Computed values

The (01-12) surface of Y2(CN2)3 (space group R-3c) was studied in band alignment in G0W0 (on r2SCAN's bands), where its IP (G0W0, most stable surface) equals 7.92 eV and its G0W0 electron affinity of the most stable surface equals 1.58 eV.